Simulation summary

## cubic AuBe2 [Fd-3m], on the lattice of Be2Cu
HSE06 results
density of states within about 0.2 eV of the Fermi level: 0.095 states/eV per atom

## monoclinic Al4AgMg [C2/m], +1.6% biaxial strain in the (001) plane
EAM (force field) results
energy relative to the unstrained cell: 2.073 meV/atom
mean in-plane stress, positive in tension: 1.100 GPa